According to rev-vdW-DF2, the band of the rock of CH3 bonded to Si (mixed with the rock of CH3 bonded to Ru and Si; the higher in wavenumber of 2 such; one mode per cell) at the reacting site before the step SiMe3* → SiMe2* + Me* (earlier: SiMe3(NMe2) dissociates at its bond to NMe2) on uncovered (0001) face of ruthenium (1.0 nm² cell) (remark: not checked against measurements) has an infrared intensity (per cell, field normal to the surface) of 0.0 km/mol.

According to PBEsol, the band of the umbrella of CH3 bonded to C (mixed with the wag of CH2 bonded to C and N; one mode per cell) at the reacting site after the step Ge-H* + Hf(NEtMe)4 → Ge-NEtMe* + HfH(NEtMe)3 on Ge(100)-(2×1), with one H on each dimer atom (1.3 nm² cell) (remark: not checked against measurements; the product may have lower forms) has an infrared intensity (per cell, field normal to the surface) of 12 km/mol.

At the rev-vdW-DF2 level, the band of the O-H stretch of hydrogen-bonded OH bonded to Si (mixed with the O-H stretch of hydrogen-bonded OH bonded to Ge; the lower in wavenumber of 2 such; one mode per cell) at the reacting site before the step Ge-O-H* + HfCl4 → Ge-O-HfCl3* + HCl (earlier: GeCl4 binds at O-H and loses Cl as HCl, then H2O replaces the grafted group's Cl with OH, releasing HCl (three times)) on α-cristobalite SiO2(101) with 4.9 single silanols per nm² (1.6 nm² cell) (remark: not checked against measurements) shows an infrared intensity (per cell, field normal to the surface) of 93 km/mol.

At the PBEsol level, the band of the bend of OH bonded to two Hf (mixed with the motion of the slab's own bonds; the 5th highest in wavenumber of 5 such; one mode per cell) at the reacting site before the step O-H* + RuCp2 → O-Ru(C5H5)* + CpH on hydroxylated (-111) surface of monoclinic HfO₂ with 2.3 terminal OH/nm² and 2.3 bridging OH/nm² (1.3 nm² cell) (remark: not checked against measurements) shows an infrared intensity (per cell, field normal to the surface) of 32 km/mol.